DFT results

SevenNet-l3i5 (machine-learned potential) predicts that cubic LaAuF6 (Fm-3m) has a ΔE_f of -2.45 eV/atom. DFT-PBEsol gives tetragonal SrCr2C2 (I4/mmm) a magnetization M of 0.00 μB/atom. MACE-MPA-0 (machine-learned potential) predicts that tetragonal NbRu2Ni (P4/mmm) has a lowest q = 0 optical phonon frequency ν_opt (minus sign if imaginary) of 111.9 1/cm. MACE-MPA-0 (machine-learned potential) gives orthorhombic Y2B3C (Imm2) a ΔE_f of -0.49 eV/atom. DFT-PBEsol predicts that orthorhombic InGa6As5Sb2 (Imm2) (pressurized to 4.5 GPa) (remark: doubtful: the gap is so narrow that the bands may be crossed or inverted) has a calculated lowest direct bandgap of 0.096 eV. DFT (LDA) predicts that 1T-VTe2 (P-3m1) (-4.5% biaxial strain in the (0001) plane, other dimensions held) has a magnetization M of 0.00 μB/atom. HSEsol+SOC predicts that CaAg3Ga2 (Cmmm) has an average DOS within approximately ±0.2 eV of the Fermi level of 0.251 states/eV per atom. DFT-PBEsol gives rhombohedral ordered Ga0.25Al0.75As (R3m) a lowest q = 0 optical phonon frequency ν_opt (minus sign if imaginary) of 52.42 1/cm, a κ_l,avg (300 K) of 37.48 W m-1 K-1, a 300 K lattice thermal conductivity (LTC) transverse to the c axis of 41.96 W m-1 K-1 and an average κ_L at room temperature (isotopically pure) of 37.74 W m-1 K-1. DFT-r2SCAN gives tetragonal RuCo2NiSi8 (P4/mmm) (under biaxial strain of +2% in the (001) plane) a cell volume per atom of 13.3 A^3/atom. optB88-vdW predicts that rhombohedral HfTeH2 (R3m) has a hole effective mass (harmonic mean over directions) of 0.272 m_e, a Voigt–Reuss–Hill shear modulus of 60.20 GPa, a Hill Young's modulus E_H of 148.6 GPa, an elastic tensor component C11 of 199.5 GPa and an elastic tensor component C12 of 53.51 GPa. PET-OMat-S (machine-learned potential) predicts that tetragonal Cs4BaSr3Bi4 (I-42m) (under biaxial strain of +0.8% in the (001) plane) has a total energy per atom referenced to zero strain of 0.410 meV/atom and an average of the two in-plane principal stresses (tension taken as positive) of 0.152 GPa. MS-PBEl predicts that monoclinic Pd2AgAu (P2/m) has a cell volume per atom of 15.8 A^3/atom. DFT-HSE06 predicts that Nb2V3Al (R-3m) has an average DOS within approximately ±0.2 eV of the Fermi level of 0.778 states/eV per atom. RPA@r2SCAN gives trigonal ScCuS2 (P3m1) a ΔE_f of -1.55 eV/atom. DFT-HSE06 gives tetragonal RuGa3 (P4_2/mnm) a highest Gamma-point phonon wavenumber of the calculated cell of 315.8 1/cm. DFT-HSE06 gives CuAuSn (I4/mmm) (+1.5% biaxial strain in the (001) plane, other dimensions held) (remark: without LO-TO splitting) a maximum zone-center phonon frequency (no LO-TO splitting) of 164 1/cm.